Calculated properties

HgCo(CO3)2 (space group #148) / r2SCAN+U / number of 2p electrons per oxygen atom in filled states: 4.8 / occupied O 2p band centre relative to the VBM: -4.17 eV
Sc3HfZr (space group #12) / r2SCAN / optical absorption per unit volume of a small spherical particle in water between 400 and 700 nm: 16 μm²/μm³ / optical absorption per unit volume of a small spherical particle in water between 700 and 1350 nm: 5.6 μm²/μm³
Rb2KTl3Cl6 (space group #12) / r2SCAN with spin–orbit coupling / valence-band spin-splitting energy: 0.00 meV / spin-splitting coefficient αVB: 0.00 eV Å / magnitude of the conduction-band spin splitting: 0.00 meV / CB spin-splitting coefficient α: 0.00 eV Å
Zr2TaTe6 (space group #12) / r2SCAN+rVV10 / average Bader charge of Zr: 1.70 e / average Bader charge of Ta: 1.39 e / average Bader charge of Te: -0.80 e
K2TlRhCl8 (space group P2/m) / r2SCAN+rVV10 shifted to the HSE06 gap / computed offset of the absorption onset above the band gap: 0.17 eV / optical absorption edge at 10 μm⁻¹ (direct transitions only): 3.28 eV / direct absorption coefficient at 589 nm: 0.00 per μm / limiting efficiency of a 0.5-micrometre-thick solar cell based on the direct absorption spectrum: 9.5 %
Sr2Zn3In4Ga (space group #115) / r2SCAN / magnitude of the Ga quadrupole coupling constant: 18.3 MHz / highest zero-field quadrupole resonance frequency of the Ga nuclei: 9.13 MHz
CaPdSi (space group #198) / r2SCAN / λ_dip (reflectance): 570 nm / reflectance R(λ_dip): 51 %
KAcHfO4 (space group #107) / r2SCAN / effective mass of electrons: 0.63 m_0
LaZn10Al2 (space group #69) / r2SCAN / unscreened free-carrier plasma energy ħω_p: 5.00 eV / lowest of the three principal unscreened plasma energies: 4.52 eV / lowest plasmon energy: 12.87 eV / plasmonic quality factor −ε1/ε2 at 633 nm: 0.41 / solar energy absorption of an opaque layer: 29 % / T_vis of a 10 nm film: 9 %
K3SbS4 (space group #217) / r2SCAN+rVV10 shifted to the HSE06 gap / optical absorption edge at 10 μm⁻¹ (direct transitions only): 3.83 eV / direct absorption coefficient at 589 nm: 0.00 per μm / limiting efficiency of a 0.5-micrometre-thick solar cell based on the direct absorption spectrum: 0.7 %
Rb2InNpBr6 (space group #14) / r2SCAN+U / E above hull: 32 meV/atom / density ρ: 4.22 g/cm^3
SrCu2Si (space group #166) / r2SCAN / magnitude of the Cu quadrupole coupling constant: 37.1 MHz / highest zero-field quadrupole resonance frequency of the Cu nuclei: 18.6 MHz / principal component of the electric field gradient at the silicon site: 2.19 ×10²¹ V/m² / η of the EFG at Si: 0.00